Calculated properties

gallium nitride, Be_{Ga}–P_{N}, charge 0, Cs symmetry, local vibrational mode: the 6th highest of 6, mostly of atoms other than the defect's Be, in a phonon gap / r²SCAN / share of the mode's kinetic energy (on a P 2.22 Å from the defect's Be) 0.45 / share of the mode's kinetic energy (on a nearby Ga, the highest in share of 3 such) 0.13 / share of the mode's kinetic energy (on a nearby Ga, the 2nd highest in share of 3 such) 0.11 / share of the mode's kinetic energy (on a nearby Ga, the 3rd highest in share of 3 such) 0.11 / share of the mode's kinetic energy (on the defect's Be) 0.03